Relaxed structures from a DFT study of the etch step (*C)CH3 → *CH + CH2(g) (CH2 leaving; once the site has reacted with 2 H2) on diamond(100)-(2×1), with one H on each dimer atom

They can include metastable forms, forms that only their symmetry keeps from distorting, and reference structures, such as a clean host or a free molecule. Many lattices were held, and may come from another functional. Learned potentials proposed many of the starting structures, and made any amorphous part.

A slab (127 C and 34 H atoms), relaxed in r2SCAN+rVV10 with the first 64 atoms held:
161
Lattice="10.0616 0 0 0 10.0616 0 0 0 22.5" pbc="T T F"
H 0 0.053 6.001
H 2.515 0.054 6
H 5.031 0.055 6
H 7.546 0.054 6
H 0 2.539 6.028
H 2.516 2.54 6.028
H 5.031 2.541 6.029
H 7.546 2.54 6.028
H 0 5.085 6
H 2.516 5.085 6
H 5.031 5.085 6.001
H 7.546 5.085 6
H 0 7.57 6.028
H 2.517 7.57 6.029
H 5.031 7.57 6.028
H 7.544 7.57 6.029
C 0 0.473 7.012
C 2.515 0.473 7.012
C 5.031 0.474 7.012
C 7.546 0.473 7.012
C 0 2.096 7.029
C 2.516 2.097 7.029
C 5.031 2.097 7.03
C 7.546 2.097 7.029
C 0 5.504 7.012
C 2.516 5.504 7.012
C 5.031 5.504 7.012
C 7.546 5.504 7.012
C 0 7.127 7.03
C 2.516 7.127 7.03
C 5.031 7.127 7.029
C 7.546 7.127 7.03
C 1.258 0.11 7.818
C 3.773 0.11 7.818
C 6.288 0.11 7.818
C 8.804 0.11 7.818
C 1.258 2.446 7.843
C 3.773 2.446 7.844
C 6.289 2.446 7.844
C 8.804 2.446 7.843
C 1.258 5.141 7.818
C 3.773 5.141 7.819
C 6.288 5.141 7.819
C 8.804 5.141 7.818
C 1.258 7.477 7.843
C 3.774 7.477 7.843
C 6.288 7.477 7.843
C 8.804 7.477 7.843
C 1.258 3.808 8.638
C 3.773 3.808 8.638
C 6.289 3.808 8.638
C 8.804 3.808 8.638
C 1.258 8.839 8.638
C 3.774 8.839 8.638
C 6.288 8.839 8.638
C 8.804 8.839 8.638
C 1.258 1.258 8.823
C 3.773 1.258 8.823
C 6.288 1.258 8.823
C 8.804 1.258 8.823
C 1.258 6.289 8.823
C 3.774 6.289 8.824
C 6.288 6.289 8.824
C 8.804 6.289 8.823
C 0.002 3.808 9.559
C 2.516 3.807 9.561
C 5.029 3.808 9.56
C 7.546 3.809 9.562
C 2.516 8.838 9.558
C 5.034 8.837 9.566
C 7.546 8.839 9.574
C 10.059 8.837 9.566
C 0.006 1.263 9.667
C 2.516 1.261 9.671
C 5.025 1.263 9.667
C 7.546 1.259 9.676
C 2.516 6.287 9.669
C 5.036 6.292 9.681
C 7.546 6.298 9.688
C 10.057 6.292 9.68
C 2.516 7.579 10.444
C 0.003 2.556 10.451
C 2.515 2.554 10.453
C 5.028 2.556 10.451
C 7.546 2.556 10.453
C 5.042 7.583 10.475
C 7.546 7.597 10.493
C 10.051 7.582 10.474
C 0.012 0.017 10.551
C 2.516 0.009 10.56
C 5.019 0.017 10.551
C 7.546 0.002 10.571
C 0.002 5.033 10.564
C 2.516 5.034 10.564
C 5.029 5.033 10.564
C 7.547 5.039 10.57
C 1.259 2.555 11.304
C 3.772 2.555 11.304
C 6.285 2.557 11.301
C 8.807 2.557 11.301
C 1.264 7.58 11.299
C 3.768 7.58 11.299
C 6.314 7.597 11.372
C 8.78 7.596 11.371
C 1.267 0.007 11.483
C 3.764 0.007 11.483
C 6.252 0.023 11.473
C 8.84 0.022 11.473
C 1.26 5.033 11.489
C 3.771 5.033 11.489
C 6.277 5.031 11.487
C 8.817 5.031 11.487
C 1.261 1.366 12.284
C 3.77 1.366 12.284
C 6.279 1.367 12.269
C 8.814 1.367 12.269
C 1.259 3.702 12.31
C 3.772 3.702 12.309
C 6.286 3.698 12.311
C 8.807 3.697 12.311
C 1.264 6.392 12.282
C 3.768 6.392 12.282
C 6.287 6.374 12.319
C 8.807 6.374 12.319
C 1.29 8.728 12.296
C 3.741 8.728 12.296
C 6.165 8.797 12.312
C 8.927 8.796 12.311
C 0.002 1.716 13.094
C 2.516 1.718 13.099
C 5.029 1.717 13.095
C 7.546 1.694 13.076
C 0.002 3.337 13.116
C 2.516 3.34 13.116
C 5.029 3.337 13.115
C 7.546 3.309 13.112
C 0.022 6.749 13.108
C 2.516 6.745 13.093
C 5.01 6.749 13.108
C 0.078 8.381 13.108
C 2.515 8.369 13.1
C 4.952 8.381 13.108
H 6.904 8.838 13.074
H 8.187 8.83 13.072
C 7.547 6.382 13.193
H 7.547 5.519 13.859
H 7.547 7.242 13.868
H 7.546 1.246 14.079
H 2.516 1.274 14.102
H 5.035 1.27 14.097
H 10.057 1.27 14.096
H 7.547 3.677 14.142
H 0.002 3.756 14.129
H 2.516 3.76 14.128
H 5.028 3.757 14.129
H 0.047 6.323 14.118
H 2.516 6.307 14.1
H 4.985 6.323 14.119
H 0.099 8.803 14.119
H 2.515 8.799 14.11
H 4.931 8.803 14.12

A slab (127 C and 34 H atoms), relaxed in r2SCAN+rVV10 with the first 64 atoms held:
161
Lattice="10.0616 0 0 0 10.0616 0 0 0 22.5" pbc="T T F"
H 0 0.053 6.001
H 2.515 0.054 6
H 5.031 0.055 6
H 7.546 0.054 6
H 0 2.539 6.028
H 2.516 2.54 6.028
H 5.031 2.541 6.029
H 7.546 2.54 6.028
H 0 5.085 6
H 2.516 5.085 6
H 5.031 5.085 6.001
H 7.546 5.085 6
H 0 7.57 6.028
H 2.517 7.57 6.029
H 5.031 7.57 6.028
H 7.544 7.57 6.029
C 0 0.473 7.012
C 2.515 0.473 7.012
C 5.031 0.474 7.012
C 7.546 0.473 7.012
C 0 2.096 7.029
C 2.516 2.097 7.029
C 5.031 2.097 7.03
C 7.546 2.097 7.029
C 0 5.504 7.012
C 2.516 5.504 7.012
C 5.031 5.504 7.012
C 7.546 5.504 7.012
C 0 7.127 7.03
C 2.516 7.127 7.03
C 5.031 7.127 7.029
C 7.546 7.127 7.03
C 1.258 0.11 7.818
C 3.773 0.11 7.818
C 6.288 0.11 7.818
C 8.804 0.11 7.818
C 1.258 2.446 7.843
C 3.773 2.446 7.844
C 6.289 2.446 7.844
C 8.804 2.446 7.843
C 1.258 5.141 7.818
C 3.773 5.141 7.819
C 6.288 5.141 7.819
C 8.804 5.141 7.818
C 1.258 7.477 7.843
C 3.774 7.477 7.843
C 6.288 7.477 7.843
C 8.804 7.477 7.843
C 1.258 3.808 8.638
C 3.773 3.808 8.638
C 6.289 3.808 8.638
C 8.804 3.808 8.638
C 1.258 8.839 8.638
C 3.774 8.839 8.638
C 6.288 8.839 8.638
C 8.804 8.839 8.638
C 1.258 1.258 8.823
C 3.773 1.258 8.823
C 6.288 1.258 8.823
C 8.804 1.258 8.823
C 1.258 6.289 8.823
C 3.774 6.289 8.824
C 6.288 6.289 8.824
C 8.804 6.289 8.823
C 0.002 3.808 9.56
C 2.515 3.807 9.561
C 5.029 3.808 9.56
C 7.546 3.809 9.562
C 2.516 8.838 9.558
C 5.034 8.837 9.566
C 7.546 8.839 9.574
C 10.059 8.837 9.566
C 0.006 1.264 9.667
C 2.516 1.261 9.671
C 5.025 1.264 9.667
C 7.546 1.259 9.676
C 2.516 6.287 9.669
C 5.035 6.292 9.681
C 7.546 6.298 9.688
C 10.057 6.292 9.679
C 2.516 7.579 10.444
C 0.003 2.556 10.451
C 2.516 2.554 10.453
C 5.028 2.556 10.451
C 7.546 2.556 10.453
C 5.041 7.583 10.475
C 7.546 7.597 10.492
C 10.051 7.583 10.475
C 0.012 0.017 10.55
C 2.516 0.009 10.56
C 5.019 0.017 10.551
C 7.546 0.002 10.571
C 0.002 5.033 10.563
C 2.516 5.034 10.564
C 5.029 5.033 10.564
C 7.546 5.039 10.57
C 1.259 2.556 11.304
C 3.772 2.556 11.304
C 6.285 2.557 11.301
C 8.807 2.557 11.301
C 1.264 7.581 11.299
C 3.767 7.58 11.299
C 6.313 7.597 11.371
C 8.779 7.596 11.371
C 1.267 0.007 11.482
C 3.764 0.007 11.483
C 6.253 0.023 11.473
C 8.841 0.022 11.473
C 1.26 5.034 11.489
C 3.771 5.034 11.489
C 6.276 5.031 11.487
C 8.816 5.031 11.487
C 1.261 1.366 12.284
C 3.77 1.366 12.284
C 6.279 1.367 12.27
C 8.814 1.367 12.269
C 1.259 3.702 12.31
C 3.772 3.702 12.31
C 6.286 3.698 12.311
C 8.807 3.698 12.311
C 1.263 6.393 12.282
C 3.768 6.392 12.282
C 6.286 6.374 12.319
C 8.805 6.374 12.319
C 1.291 8.728 12.296
C 3.741 8.728 12.297
C 6.166 8.796 12.311
C 8.927 8.796 12.311
C 0.002 1.717 13.095
C 2.516 1.718 13.098
C 5.029 1.717 13.095
C 7.547 1.694 13.076
C 0.002 3.337 13.116
C 2.515 3.34 13.116
C 5.029 3.337 13.116
C 7.547 3.309 13.113
C 0.021 6.749 13.107
C 2.516 6.745 13.094
C 5.009 6.749 13.108
C 0.079 8.381 13.108
C 2.516 8.369 13.1
C 4.954 8.381 13.109
H 6.907 8.832 13.07
H 8.189 8.836 13.074
C 7.546 6.382 13.192
H 7.545 5.518 13.857
H 7.546 7.241 13.869
H 7.546 1.246 14.079
H 2.515 1.275 14.102
H 5.035 1.271 14.097
H 10.058 1.269 14.096
H 7.547 3.677 14.143
H 0.003 3.757 14.129
H 2.515 3.76 14.129
H 5.028 3.756 14.13
H 0.046 6.323 14.118
H 2.516 6.307 14.1
H 4.984 6.323 14.118
H 0.1 8.802 14.119
H 2.516 8.799 14.11
H 4.934 8.803 14.12
